{"compound": "InGaSe2", "space_group": "P4/mmm", "method": "r2SCAN meta-GGA", "volume [Å³/atom]": 23.0}
{"compound": "monoclinic ordered W0.75Mo0.25Si2", "space_group": "#12", "system": "-3% equibiaxial strain in (010)", "method": "PET-OMat-S (machine-learned potential)", "volume [Å³/atom]": 13.0}